Calculated properties

r2SCAN+rVV10 on rescaled PBEsol geometries predicts that the [010] step on the (100) surface of Cu (space group Fm-3m, No. 225) (unreconstructed, one layer high, from the vicinal (501) surface with terraces 8.9 Å wide) (remark: such dipoles came out smaller than the few measured ones) has a step-edge dipole p_step per unit cell along the step (positive if the work function drops) of 0.114 D.